Calculated properties

AgAsSe2 in R-3m by DFT-r2SCAN => percent change of axes for 1 percent of volume (a) 0.29, percent change of axes for 1 percent of volume (c) 0.43
orthorhombic TiIrSi in Pnma, orthorhombic by DFT-r2SCAN => percent change of axes for 1 percent of volume (a) 0.41, percent change of axes for 1 percent of volume (b) 0.34, percent change of axes for 1 percent of volume (c) 0.25
Sr2Cu3O5 in Cmmm by DFT-r2SCAN => percent change of axes for 1 percent of volume (a) 0.20, percent change of axes for 1 percent of volume (b) 0.16, percent change of axes for 1 percent of volume (c) 0.63
D022 Mn3Ge by DFT-r2SCAN => percent change of axes for 1 percent of volume (a) 0.26, percent change of axes for 1 percent of volume (c) 0.48
hexagonal Cu6GeWS8 in P6_3mc, hexagonal by DFT-r2SCAN => percent change of axes for 1 percent of volume (a) 0.35, percent change of axes for 1 percent of volume (c) 0.30
tetragonal MgHgCd2S4 in I-42m, tetragonal by r2SCAN+rVV10 => percent change of axes for 1 percent of volume (a) 0.35, percent change of axes for 1 percent of volume (c) 0.31
tetragonal Ni3Pt5 in P4/mmm, tetragonal by DFT-r2SCAN => percent change of axes for 1 percent of volume (a) 0.29, percent change of axes for 1 percent of volume (c) 0.41
orthorhombic Ru7IrO16 in Immm, orthorhombic by DFT-r2SCAN => percent change of axes for 1 percent of volume (a) 0.40, percent change of axes for 1 percent of volume (b) 0.41, percent change of axes for 1 percent of volume (c) 0.19